Calculated properties

[DFT-r2SCAN] BaSrGa4 in P6/mmm: field gradient Vzz (Ba) = -5.24 ×10²¹ V/m², field gradient's asymmetry (Ba) = 0.00, quadrupole coupling size (Ba) = 29.9 MHz, highest NQR line (Ba) = 15.0 MHz, field gradient Vzz (Sr) = -0.89 ×10²¹ V/m², field gradient's asymmetry (Sr) = 0.00
[r2SCAN+rVV10] AcBr2F in R3m: field gradient Vzz (Ac) = 32.9 ×10²¹ V/m², field gradient's asymmetry (Ac) = 0.00, field gradient Vzz (F) = -4.04 ×10²¹ V/m², field gradient's asymmetry (F) = 0.00
[r2SCAN+rVV10] CsRbSiTeSe2 in C2/m: field gradient Vzz (Cs) = 3.82 ×10²¹ V/m², field gradient's asymmetry (Cs) = 0.09, quadrupole coupling size (Cs) = 0.317 MHz, highest NQR line (Cs) = 0.068 MHz, field gradient Vzz (Rb) = 3.16 ×10²¹ V/m², field gradient's asymmetry (Rb) = 0.50
[r2SCAN+U] SrLaCuRuO6 in Pc: field gradient Vzz (Sr) = -4.89 ×10²¹ V/m², field gradient's asymmetry (Sr) = 0.53, quadrupole coupling size (Sr) = 36.1 MHz, highest NQR line (Sr) = 5.87 MHz, field gradient Vzz (La) = -10.8 ×10²¹ V/m², field gradient's asymmetry (La) = 0.50